Calculated properties

At the r2SCAN+rVV10 level, a (110)-oriented Ta$_{4}$CoAl surface [P4/mcc, #124] (8.8 Å thick film) shows a vacuum work function of 4.04 eV.
At the DFT (PBEsol) level, the neutral Vac$_\text{Ir}$ defect (next to 12 Ir) in Ir$_{7}$In [Fm$\bar{3}$m, #225] (32 atoms/cell) shows a density of states N(E) averaged over approximately E$_{F}$ ± 0.4 eV of 0.803 states/eV per atom.
At the HISS level, a thin (100)-oriented layer of CaNi$_{2}$Ga$_{2}$ (~8 Å thick, outermost Ca replaced by Li) shows a vacuum work function of 4.17 eV.
At the evGW0@PBEsol level, KAg$_{3}$ZrSe$_{3}$S [R3m, #160] shows a calculated band-gap energy of 2.08 eV.
According to HSE06 hybrid DFT, the Ti$_\text{Y}$ defect in YAg$_{2}$Si$_{2}$ [I4/mmm, #139] (1 of 5 replaced) (remark: doubtful) has a total spin magnetic moment of the cell of 1.244 μB.
At the MACE-MPA-0 (machine-learned potential) level, Ti$_{5}$RuFe$_{4}$ [P4/mmm, #123] shows a volume of 13.3 Å^3/atom.
According to HSE06 hybrid DFT, a thin (100)-oriented layer of Nb$_{8}$V$_{2}$Mo (about 8 Å thick, orientation given in the ordered crystal's axes, with tungsten in place of the outermost vanadium) (remark: doubtful) has a density of states N(E) averaged over approximately E$_{F}$ ± 0.2 eV of 0.729 states/eV per atom.
At the DFT (PBEsol) level, Y$_{3}$RuIn$_{3}$Ge$_{2}$ [P$\bar{6}$2m, #189] shows a density of states N(E) averaged over approximately E$_{F}$ ± 0.2 eV of 0.386 states/eV per atom.
At the DFT (PBEsol) level, HfZrS$_{3}$ [C2/m, #12] shows a density of states N(E) averaged over approximately E$_{F}$ ± 0.4 eV of 0.384 states/eV per atom.
According to N12, La$_{3}$IrIn$_{3}$Sn$_{2}$ [P31m, #157] has a density of states N(E) averaged over approximately E$_{F}$ ± 0.4 eV of 0.510 states/eV per atom.
According to HSE06 hybrid DFT, a (100)-oriented ordered Hg$_{0.4}$Zn$_{0.6}$S surface [Imm2, #44] (7.8 Å thick film) has a mean NN distance of 2.332 Å, a film thickness (nucleus to nucleus) of 6.501 Å and a minimum interatomic distance of 2.274 Å.
At the DFT (PBEsol) level, ScPd$_{2}$Zn$_{3}$ [P6/mmm, #191] shows an E$_{form}$ of -0.57 eV per atom.
According to r2SCAN meta-GGA, a (100)-oriented Ge$_{2}$Te$_{2}$S surface [Cmc2$_{1}$, #36] (3.8 Å thick film) has a density of states N(E) averaged over approximately E$_{F}$ ± 0.2 eV of 0.371 states/eV per atom.
According to AM05, PdPtNi$_{3}$ [Pm, #6] has a magnetic moment per atom of 0.55 μB per atom.
At the DFT (PBEsol) level, a (110)-oriented Mg$_{2}$Sc$_{3}$Cu surface [P4/mmm, #123] (4.6 Å thick film) shows a density of states N(E) averaged over approximately E$_{F}$ ± 0.2 eV of 1.132 states/eV per atom.
At the WC level, the Sc$_\text{Al}$ defect (site 3 of 4) in GaAl$_{2}$N$_{2}$P [P1, #1] (1 of 8 replaced) (remark: doubtful: it includes the strain energy of another functional's geometry) shows an energy of substitution of -1.47 eV.